| crystal | space group | theory | θ$_{D}$^el [K] |
|---|---|---|---|
| Al4P2AsSb | Pmm2 | PET-OMAD-S+D3(BJ) (machine-learned potential) | 374.6 |
| Fr2AgSbBr2Cl4 | I4/mmm | DFT (PBEsol) | 150.7 |